DFT results

compound, symmetry, system, method, result
SiGe7, P-43m, -0.8% biaxial strain in the (111) plane, PET-OMAD-S (machine-learned potential), softest optical mode frequency at q = 0 (negative if unstable) 71.33 cm^-1
ordered AlP0.25As0.75, Amm2, +5.4% shear strain between [001] and [010], LDA, softest optical mode frequency at q = 0 (negative if unstable) 73.16 cm^-1
HfGeO4, I-4m2, -, PBEsol, softest optical mode frequency at q = 0 (negative if unstable) 141.6 cm^-1
ordered Si0.375Ge0.625, Pmm2, +0.75% biaxial strain in the (100) plane, r2SCAN, softest optical mode frequency at q = 0 (negative if unstable) 86.00 cm^-1
La2RuAlO6, R-3, -, SevenNet-l3i5 (machine-learned potential), softest optical mode frequency at q = 0 (negative if unstable) 54.56 cm^-1
Mg4ZrSiO8, C2/m, -, rigid-ion Morse (force field), softest optical mode frequency at q = 0 (negative if unstable) 67.75 cm^-1
PbSnAs2, R3m, -, PET-OMat-S+D3(BJ) (machine-learned potential), softest optical mode frequency at q = 0 (negative if unstable) 22.56 cm^-1
CdSnF6, R-3, +4.5% biaxial strain in the (0001) plane, PBE, "softest optical mode frequency at q = 0 (negative if unstable) 50.69 cm^-1; orientationally averaged electronic relative permittivity ε_r,∞ 2.183; long-wavelength index of refraction (isotropic average) 1.478; birefringence (n_e − n_o) -0.003"